Simulation summary

At the PET-OMAD-S (machine-learned potential) level, Ba$_4$HfZr$_3$S$_{12}$ (P$\bar{1}$) shows an energy of mixing from BaZrS3 and BaHfS3 in the Pnma structure of -0.367 meV/atom.